At the r2SCAN with HSE06 band edges level, $\mathrm{F_{S}}$ in As$_{4}$CdGa$_{4}$S [No. 160] shows an emission width at 300 K (hole capture at charge -1) of 0.30 eV. According to r2SCAN with HSE06 band edges, interstitial Cu in Cu2HfTe3 [C2/m] (in the growth that favours it most) has a formation energy with Fermi level in mid gap of 0.83 eV. At the HSE06 level, O$_{3}$PtSe [No. 11] shows a computed layer band gap of 3.00 eV. At the r2SCAN+rVV10 level, the (11$\bar{2}$0) face of Cd$_{4}$MgTe$_{5}$ [No. 160] (Cd4MgTe5 termination above Cd4MgTe5) shows a surface energy of 0.39 J/m². According to r2SCAN+rVV10, Bi$_{3}$Se$_{6}$Te [No. 11] has an exfoliation energy of 40.2 meV/Å², an exfoliation energy of 107 meV/atom, a layer states at Fermi level of 0.13 per eV per atom, a layer work function of 4.20 eV and a layer thickness between outermost nuclei of 10.64 Å. According to r2SCAN+rVV10, the (10$\bar{1}$) face of C$_{8}$H$_{11}$NO$_{7}$ [No. 2] (H$_{2}$O termination above H$_{2}$C$_{2}$O, from the bulk band edges) has an ionization energy of 5.45 eV. According to r2SCAN with HSE06 band edges, interstitial F in BaSnF6 [R-3] (in the growth that favours it most) has a formation energy with Fermi level in mid gap of 1.35 eV. According to r2SCAN, the (110) face of Cu$_{4}$P$_{8}$Si [No. 88] (Cu termination above P, Cu and P) has a tensile surface stress averaged over directions of 0.6 N/m. According to r2SCAN with HSE06 band edges, Al on Mg's site in Mg2CdS3 [Fdd2] (site 8a at 0 0 0, in the growth that favours it most) has a formation energy with Fermi level at valence band top (charge +1) of -2.41 eV, a formation energy with Fermi level at valence band top (charge 0) of 1.09 eV and a formation energy with Fermi level at valence band top (charge -1) of 5.31 eV. According to r2SCAN with HSE06 band edges, $\mathrm{F_{S}}$ in hafnium disulfide (HfS$_{2}$) [No. 227] has a transition level above valence band (+1/0) of 1.43 eV and a transition level below conduction band (+1/0) of 0.00 eV. At the r2SCAN with HSE06 band edges level, $\mathrm{Zr_{Y}}$ in 4M-yttrium fluoroselenide (Wyck. 2e, frac. coords [0.54, 0.25, 0.37]) shows a zero phonon line (hole capture at charge 0) of 2.10 eV, a relaxation energy (hole capture at charge 0) of 0.39 eV, a mean phonon energy (hole capture at charge 0) of 27 meV, a lower bound on the Huang Rhys factor (hole capture at charge 0) of 14.5, a classical barrier to nonradiative capture (hole capture at charge 0) of 1.89 eV and an emission peak if radiative (hole capture at charge 0) of 1.71 eV. At the HSE06 level, the (0001) face of indium beta-alumina (Al$_{11}$InO$_{17}$) (a half-occupied layer of InO termination above Al, from the bulk band edges) shows an electron affinity of 1.43 eV.